Computed values

the gas-phase dissociative ionization e⁻ + Ni(CO)(PH3) → Ni(PH3)⁺ + CO + 2 e⁻
functional: PBE0-D3(BJ)//ωB97X-D3(BJ)
remark: not checked against measurements
0 K thermochemical threshold energy: 8.23 eV

the gas-phase dissociative electron attachment e⁻ + butyrolactone → C4H5O2⁻ (SMILES O=C1[CH]CCO1) + H, parent molecule: γ-butyrolactone
functional: CCSD(T)//ωB97X-D3(BJ)
remark: not checked against measurements
0 K thermochemical threshold energy: 2.37 eV

dissociative electron attachment to gas-phase ZnCl2 yielding Cl⁻ and ZnCl
functional: CCSD(T)//ωB97X-D3(BJ)
remark: not checked against measurements
0 K thermochemical threshold energy: 0.95 eV

F atom loss on electron ionization of gaseous SnFI2 leaving a rearranged SnI2⁺ cation and 2 free electrons
functional: r²SCAN-D4//ωB97X-D3(BJ)
remark: not checked against measurements
0 K thermochemical threshold energy: 11.98 eV